At the TASK level, Cu on Si's site near the interface of pseudomorphic Si0.75Ge0.25 on Si(001) (2.0 Å deep in Si0.75Ge0.25, measured from interface 1, 4-fold coordinated by Si) (remark: one site in one model) shows a trap energy ET − EV for the 0/-1 transition, with respect to the Si0.75Ge0.25 valence band of 0.07 eV and a trap energy ET − EV for the -1/-2 transition, with respect to the Si0.75Ge0.25 valence band of 0.62 eV.